Q: What does LAK give for Br4Cl2Cs2Ir (space group #139)?
A: The net magnetic moment μ is 0.11 μB per atom.